DFT results

| crystal | space group | case | method | remark | result |
|---|---|---|---|---|---|
| low-pressure Mg3BN3 | - | substitutional selenium impurity at the magnesium site (3-fold site), substitution level 1/24 | OFR2 | - | computed largest E_g near the Fermi energy 0.633 eV; computed ε(lowest unoccupied) − ε(highest occupied) 0.633 eV |
| TaCrN (10-10) surface | P31m | 13.1 Å thin film | DFT (PBEsol) | - | density of electronic states g(E) within roughly 0.2 eV on either side of the Fermi level 0.719 states/eV per atom; near-E_F spin polarization -0.20 %; maximum spin magnetic moment on a single atom 0.947 μ_B |
| ordered Mg0.2Zn0.8S0.8Te0.2 | R3m | - | OFR2 | doubtful: it includes the strain energy of another functional's geometry | heat of formation -0.89 eV per atom |
| Ru2Co3 | C2/m | - | r2SCAN meta-GGA | - | computed E_g 0.00 eV |
| Pd4NiAlP | P4/mmm | substitutional copper impurity at the palladium site, substitution level 1/16 | r2SCAN meta-GGA | - | density of electronic states g(E) within roughly 0.4 eV on either side of the Fermi level 0.270 states/eV per atom |
| CrPd2Au | P4/mmm | - | r2SCAN meta-GGA | - | density of electronic states g(E) within roughly 0.4 eV on either side of the Fermi level 0.856 states/eV per atom; near-E_F spin polarization 58.27 %; maximum spin magnetic moment on a single atom 3.640 μ_B |
| K2AuCoO4 (010) surface | Amm2 | 4.4 Å thin film | DFT (PBEsol) | - | electron affinity χ 2.45 eV |
| Na3Ba3PBi2 (10-10) surface | P-62m | 7.2 Å thin film | DFT (PBEsol) | - | IP 3.01 eV |
| SrIrRh2Ga4 | R-3m | - | BEEF-vdW | - | density of electronic states g(E) within roughly 0.4 eV on either side of the Fermi level 0.400 states/eV per atom |
| BaIrGeO6 (11-20) surface | P312 | 5.1 Å thin film | DFT (PBEsol) | not the ground state | magnetization M 0.11 Bohr magnetons per atom |
| Ti2NbZn | P4/mmm | substitutional vanadium impurity at the niobium site, substitution level 1/8 | r2SCAN meta-GGA | - | a 4.053 Å; lattice constant c 3.924 Å; average of the 12 shortest interatomic distances from the doping site 2.801 Å; volumetric strain based on volume per atom -0.932 % |
| Ca2Cu2Ga | C2/c | - | HSEsol | - | computed E_g 0.00 eV |
| V3W3Cr2 | - | (010)-oriented slab, thickness ≈ 8 Å, indexed as {110} in the underlying tetragonal cell, Nb substituted for the outermost V | EV93 | - | E_vac − E_F 4.18 eV |
| CaZrIr2 (110) surface | P4/mmm | 6.8 Å thin film | r2SCAN meta-GGA | - | computed E_g 0.00 eV |
| Fe4Co3 (0001) surface | R-3m | 11.3 Å thin film | v2-sregTM | - | E_vac − E_F 4.08 eV |
| BaMg2Sn2 | P4/nmm | - | PET-OMAD-S (machine-learned potential) | - | heat of formation -0.52 eV per atom |